1. amorphous-phase InGaZnO4, In atom (bonded to 5 O; to 6 O without the defect; 2.83 Å from the defect) at interstitial H (charge +1; as a hydroxyl; nearest metals Ga at 2.3 Å, Zn at 2.4 Å, Zn at 2.6 Å, In at 2.8 Å and In at 2.8 Å): HSE06 on r²SCAN geometries (remark: such values missed their lab check, which had only other elements; a learned potential made the glass; includes a lasting rearrangement of the glass) quadrupole coupling constant C_Q of ¹¹⁵In 257 MHz